Calculated properties

MS-B86bl gives AuSnSb [No. 216] an enthalpy of formation of -0.11 eV/atom.
PBEsol gives BaAuZnIn [No. 160] an enthalpy of formation of -0.42 eV/atom.
WC gives SrCa2Al2As4 [No. 12] (remark: doubtful: it includes the strain energy of another functional's geometry) an enthalpy of formation of -0.96 eV/atom.
HSE06 gives Sc2ZrMg [No. 25] (remark: doubtful: it includes the strain energy of another functional's geometry) an enthalpy of formation of 0.06 eV/atom.